Computed values

## tetragonal PbRu2SnO6 (space group P4/mmm)
rVV10 results
spin polarisation near the Fermi level: -8.90 %

## tetragonal Rb2HCl (space group P4/mbm)
HSE06@PBE results
computed smallest direct gap: 4.441 eV